Simulation summary

Calculations on polar orthorhombic Hf₀.₅Zr₀.₅O₂ (space group 29) with cation-site Sc at 12.5% and compensating O vacancies on 3.12% of the O sublattice ((111) epitaxial film, +2% biaxial strain, alloy modeled by one Hf₁₄Zr₁₄Sc₄O₆₂ SQS) with LDA (remark: not checked against measurements; the polar phase is strongly distorted) yield a calculated band gap (counting any defect levels) of 3.70 eV.